Computed values

With mBEEF, we obtain for cubic AlFeMn2 (space group Fm-3m, #225) (remark: not the ground state) a density of states within about 0.4 eV of the Fermi level of 0.638 states/eV per atom, a spin polarisation near the Fermi level of 35.15 % and a largest spin moment on one atom of 3.192 μB.
Calculations on rhombohedral Pt12Te15I (space group R3m, #160) with HSE06 hybrid DFT yield a density of states within about 0.4 eV of the Fermi level of 0.280 states/eV per atom.
With HSE06 hybrid DFT, we obtain for monoclinic Ni7Nb2 (space group C2/m, #12) (remark: doubtful: this method may have relaxed the cell to another structure than the given one) a density of states within about 0.4 eV of the Fermi level of 0.489 states/eV per atom.
Calculations on tetragonal Pd2LaO4 (space group I4_1/a, #88) with TM yield a density of states within about 0.4 eV of the Fermi level of 0.559 states/eV per atom.
With r²SCAN+SOC, we obtain for trigonal Pd3PtTe8 (space group P-3m1, #164) a density of states within about 0.4 eV of the Fermi level of 0.455 states/eV per atom.
With GGA-PBEsol, we obtain for Ag_Ni (site 2 of 6) in trigonal Ni6PtCo2Fe3 (space group P3m1, #156) (5.56% Ag doping) a density of states within about 0.4 eV of the Fermi level of 1.220 states/eV per atom, a spin polarisation near the Fermi level of -55.09 %, a net spin moment of the cell of 44.77 μB and a largest spin moment on one atom of 2.682 μB.
With HISS, we obtain for tetragonal BiZr2Sc2As (space group I4mm, #107) a density of states within about 0.4 eV of the Fermi level of 0.675 states/eV per atom.
Calculations on As_Ge (9-fold site) in trigonal CoWGe (space group P31m, #157) (1 in every 9 substituted) with r2SCAN meta-GGA yield a density of states within about 0.4 eV of the Fermi level of 0.652 states/eV per atom, a spin polarisation near the Fermi level of -27.07 %, a net spin moment of the cell of 13.02 μB and a largest spin moment on one atom of 1.141 μB.
With HSEsol, we obtain for Ru_Ni^× in tetragonal Al5Ni4Ru (space group P4/m, #83) (30 atoms per supercell) a density of states within about 0.4 eV of the Fermi level of 0.316 states/eV per atom.
With HISS, we obtain for tetragonal PtIr3 (space group P4/mmm, #123) a density of states within about 0.4 eV of the Fermi level of 0.764 states/eV per atom.
Calculations on Cd_Ta in alpha-tantalum hemicarbide (space group P-3m1, #164) (1 in every 18 substituted) with r²SCAN+SOC yield a density of states within about 0.4 eV of the Fermi level of 0.247 states/eV per atom.
Calculations on cubic MoVNb2 (space group Fm-3m, #225) with HSE06 hybrid DFT yield a density of states within about 0.4 eV of the Fermi level of 1.025 states/eV per atom.
With DFT-LDA, we obtain for v_Al^× in orthorhombic AlV7 (space group Cmmm, #65) (32 atoms per supercell) a density of states within about 0.4 eV of the Fermi level of 1.286 states/eV per atom.
Calculations on a neutral Sc-on-Pt antisite in ScHfPt (space group Pnma) (24-atom cell) with HSEsol yield a density of states within about 0.4 eV of the Fermi level of 0.568 states/eV per atom.
Calculations on tetragonal AuAg4MgCa (space group I-4m2, #119) with r2SCAN meta-GGA yield a density of states within about 0.4 eV of the Fermi level of 0.365 states/eV per atom and an energy of mixing from CaMgAg5 and CaMgAu5 in the I-4m2 structure of 1.746 meV/atom.
With r2SCAN meta-GGA, we obtain for Ga substituting for Ni (site 6 of 6) in FeCoNi3 (space group P3m1) (16.7% Ga) a density of states within about 0.4 eV of the Fermi level of 0.901 states/eV per atom, a spin polarisation near the Fermi level of -66.04 %, a net spin moment of the cell of 12.08 μB and a largest spin moment on one atom of 2.811 μB.
With r2SCAN meta-GGA, we obtain for Al_Ge (next to 2 Ge and 6 Sc) in orthorhombic scandium digermanide (ScGe2) (space group Cmcm, #63) (1 in every 36 substituted) a density of states within about 0.4 eV of the Fermi level of 0.386 states/eV per atom.
Calculations on Se_i^× in triclinic PtSn2TiSe8 (space group P1, #1) (24 atoms per supercell) with r²SCAN+rVV10 yield a density of states within about 0.4 eV of the Fermi level of 0.159 states/eV per atom.
Calculations on orthorhombic InAl2Fe3Co6 (space group Immm, #71) with r²SCAN+rVV10 yield a density of states within about 0.4 eV of the Fermi level of 0.476 states/eV per atom, a spin polarisation near the Fermi level of -22.87 %, a largest spin moment on one atom of 2.989 μB and an energy of mixing from Co2FeAl and Co2FeIn in the Fm-3m structure of 13.65 meV/atom.
With SOGGA11, we obtain for tetragonal CoIrW2 (space group P4/mmm, #123) a density of states within about 0.4 eV of the Fermi level of 0.610 states/eV per atom.
Calculations on Al_In in tetragonal InNi2U2 (space group P4/mbm, #127) (1 in every 6 substituted) with BEEF-vdW yield a density of states within about 0.4 eV of the Fermi level of 2.177 states/eV per atom, a net spin moment of the cell of 20 μB and a largest spin moment on one atom of 1.740 μB.
With r2SCAN meta-GGA, we obtain for V_In^× (next to 2 In and 4 Sb) in tetragonal In6AsSb5 (space group P4mm, #99) (24 atoms per supercell) a density of states within about 0.4 eV of the Fermi level of 0.361 states/eV per atom.
Calculations on Ti5CN4 (space group I4/mmm) with TASK yield a density of states within about 0.4 eV of the Fermi level of 0.366 states/eV per atom.
Calculations on RuRh5Pd2 (space group I4/mmm) with HSE06 hybrid DFT yield a density of states within about 0.4 eV of the Fermi level of 0.965 states/eV per atom.
Calculations on D019 YMg3 with v2-sregTM yield a density of states within about 0.4 eV of the Fermi level of 0.756 states/eV per atom.
With MS2, we obtain for tetragonal Pd2Pt2Ca2P3 (space group I-4m2, #119) a density of states within about 0.4 eV of the Fermi level of 0.368 states/eV per atom.
Calculations on V_La^× in hexagonal Pt2Ir3La (space group P6/mmm, #191) (36 atoms per supercell) with r²SCAN+SOC yield a density of states within about 0.4 eV of the Fermi level of 0.906 states/eV per atom.
Calculations on V_Pt^× in cubic Pt12W (space group Im-3, #204) (26 atoms per supercell) with r2SCAN meta-GGA yield a density of states within about 0.4 eV of the Fermi level of 1.013 states/eV per atom.
Calculations on trigonal W2Nb2S5Te3 (space group P3m1, #156) with rVV10 yield a density of states within about 0.4 eV of the Fermi level of 0.511 states/eV per atom.
Calculations on Li_Pd in tetragonal Au3PdZr2 (space group P4mm, #99) (1 in every 4 substituted) with r2SCAN meta-GGA yield a density of states within about 0.4 eV of the Fermi level of 0.419 states/eV per atom.
With MS0, we obtain for Ga_In (next to 8 In and 4 Sn) in tetragonal Sn4In3 (space group I4/mmm, #139) (1 in every 15 substituted) a density of states within about 0.4 eV of the Fermi level of 0.478 states/eV per atom.
Calculations on hexagonal Rh2La (space group P6_3/mmc, #194) with r2SCAN meta-GGA yield a density of states within about 0.4 eV of the Fermi level of 0.682 states/eV per atom.